First-principles data

When trigonal lanthanum lutetium oxide [#156] is calculated with DFT-r2SCAN, the hole mass (harmonic mean over directions) is 1.237 m_e. We ran rVV10 on Pb3SeO6 [Cmcm] (at 6 GPa) and found that its hole mass (harmonic mean over directions) is 1.398 m_e. When tetragonal Zn4MgO5 [#119] (external pressure of 2.5 GPa) is calculated with DFT-r2SCAN, the hole mass (harmonic mean over directions) is 0.784 m_e. We ran DFT-PBEsol on a two-dimensional (2D) nanosheet of HAlO2 (uniaxial strain εyy = -1.2%, y in-plane and ⊥ shortest lattice vector) and found that its hole mass (harmonic mean over directions) is 0.756 m_e, its energy relative to the unstrained cell is 1.076 meV/atom and its uniaxial stress, positive in tension is -2.032 N/m. We ran DFT-PBEsol on triclinic nickel tantalate [#2] (biaxially strained by +2% in the (001) plane, cell otherwise fixed) (remark: doubtful) and found that its hole mass (harmonic mean over directions) is 4.257 m_e. We ran PBE+D3(BJ) on Ga5AlAs6 [P3m1] (+0.8% uniaxial strain along [1-100]) (remark: doubtful: the gap is so narrow that the bands may be inverted) and found that its hole mass (harmonic mean over directions) is 0.045 m_e. We ran DFT (LDA) on K2LiVS4 [Fddd] (+2% biaxial strain in the (001) plane, other dimensions held) and found that its hole mass (harmonic mean over directions) is 1.967 m_e, its energy relative to the unstrained cell is 3.032 meV/atom and its mean in-plane stress, positive in tension is 0.997 GPa. When Ga2SeS [P-6m2] (-2% uniaxial strain along [1-100]) is calculated with GLLB-SC, the hole mass (harmonic mean over directions) is 0.380 m_e. We ran RPBE on Al4PAs3 [Pmm2] (remark: doubtful) and found that its hole mass (harmonic mean over directions) is 0.261 m_e. We ran DFT-PBE on trigonal lanthanum oxyselenide [#164] (+2% [0001] uniaxial strain, lateral dimensions fixed) and found that its hole mass (harmonic mean over directions) is 0.936 m_e. We ran WC on monoclinic Si5GeN8 [#9] and found that its hole mass (harmonic mean over directions) is 1.377 m_e. We ran PBE+D3(BJ) on monoclinic Al3GaN4 [#6] (-3% [100] uniaxial strain) and found that its hole mass (harmonic mean over directions) is 0.640 m_e. We ran AM05 on In2ScAlN4 [Cm] and found that its hole mass (harmonic mean over directions) is 1.394 m_e. We ran WC on tetragonal ZrHfSr2O6 [#123] (external pressure of 5 GPa) (remark: doubtful) and found that its hole mass (harmonic mean over directions) is 1.189 m_e. When tetragonal Pb3S2Se [#139] ((001) plane strained biaxially by +2.4%) is calculated with DFT-PBE, the hole mass (harmonic mean over directions) is 0.166 m_e, the energy relative to the unstrained cell is 11.76 meV/atom and the mean in-plane stress, positive in tension is 2.680 GPa. When monoclinic SnHfZrPb3O9 [#6] is calculated with rSCAN, the hole mass (harmonic mean over directions) is 0.774 m_e.